Computed values

## CuI, 2D slab, parallel-stacked bilayer, I on top of I
revPBE+D3(BJ) results
interlayer binding energy of the bilayer: 0.318 J m-2